* orthorhombic WCu<sub>3</sub> (Pmmn), using the WNi<sub>3</sub> cell parameters: EAM (force field) (remark: doubtful: it relaxed to a cell whose proportions differ from the given one's by over 8%) modulus of rigidity (Hill average) 68.01 GPa, Young's modulus E in the Hill approximation 184.0 GPa, Voigt-Reuss-Hill Poisson ratio ν<sub>VRH</sub> 0.353, polycrystalline longitudinal sound velocity 4.790 km s⁻¹, v<sub>t</sub> (polycrystal) 2.283 km s⁻¹, Debye characteristic temperature from elastic data 334.8 K
* TaP (I41md): DFT (r2SCAN) modulus of rigidity (Hill average) 123.1 GPa, Young's modulus E in the Hill approximation 310.1 GPa, elastic constant C<sub>11</sub> 370.9 GPa, elastic constant C<sub>12</sub> 171.9 GPa, elastic constant C<sub>13</sub> 137.9 GPa, elastic constant C<sub>33</sub> 309.7 GPa
* Sn6SSeTe4 (Cm): MACE-MPA-0 (machine-learned potential) modulus of rigidity (Hill average) 4.87 GPa, Young's modulus E in the Hill approximation 12.53 GPa, Voigt-Reuss-Hill Poisson ratio ν<sub>VRH</sub> 0.287, polycrystalline longitudinal sound velocity 1.774 km s⁻¹, v<sub>t</sub> (polycrystal) 0.969 km s⁻¹, Debye characteristic temperature from elastic data 97.80 K
* tetragonal Sc<sub>5</sub>CN<sub>4</sub> (I4/m): PET-OMAD-S (machine-learned potential) modulus of rigidity (Hill average) 134.9 GPa, Young's modulus E in the Hill approximation 327.8 GPa, elastic constant C<sub>11</sub> 377.4 GPa, elastic constant C<sub>12</sub> 98.98 GPa, elastic constant C<sub>13</sub> 97.63 GPa, elastic constant C<sub>33</sub> 381.8 GPa
* rhombohedral Y<sub>2</sub>Zr<sub>2</sub>Rh<sub>3</sub> (R-3m): MACE-MPA-0 (machine-learned potential) modulus of rigidity (Hill average) 30.69 GPa, Young's modulus E in the Hill approximation 83.19 GPa, elastic constant C<sub>11</sub> 147.8 GPa, elastic constant C<sub>12</sub> 83.92 GPa, elastic constant C<sub>13</sub> 78.59 GPa, elastic constant C<sub>33</sub> 104.8 GPa
* rhombohedral KLuTe<sub>2</sub> (R-3m), using the KGdTe<sub>2</sub> cell parameters: DFT (r2SCAN) modulus of rigidity (Hill average) 18.07 GPa, Young's modulus E in the Hill approximation 43.63 GPa, elastic constant C<sub>11</sub> 54.84 GPa, elastic constant C<sub>12</sub> 11.88 GPa, elastic constant C<sub>13</sub> 12.62 GPa
* orthorhombic thallium(I) orthovanadate (Imm2): DFT (PBEsol) modulus of rigidity (Hill average) 10.88 GPa, Young's modulus E in the Hill approximation 28.68 GPa, Voigt-Reuss-Hill Poisson ratio ν<sub>VRH</sub> 0.318, polycrystalline longitudinal sound velocity 2.269 km s⁻¹, v<sub>t</sub> (polycrystal) 1.171 km s⁻¹
* orthorhombic IrAl<sub>2</sub>BiO<sub>8</sub> (Cmmm): SevenNet-l3i5 (machine-learned potential) modulus of rigidity (Hill average) 88.67 GPa, Young's modulus E in the Hill approximation 228.4 GPa, Voigt-Reuss-Hill Poisson ratio ν<sub>VRH</sub> 0.288, polycrystalline longitudinal sound velocity 6.352 km s⁻¹, v<sub>t</sub> (polycrystal) 3.465 km s⁻¹, Debye characteristic temperature from elastic data 518.5 K